Computed values

harmonic transition-state theory on r²SCAN+rVV10//rev-vdW-DF2 predicts that the reaction Mo(CH2CHCH2)Cp(CO)2* → Mo(CH2CHCH)Cp(CO)2* + H* on Mo(110) precovered with 4.6 H per nm² (in-plane cell area 1.75 nm²) (remark: the same calculation in rev-vdW-DF2 missed its lab check on clean surfaces' barriers; may be too fast, as any rise to the separated fragments isn't counted) has a decadic logarithm of the reactive sticking coefficient at 300 °C in the absence of blocking by the layer of 0.0.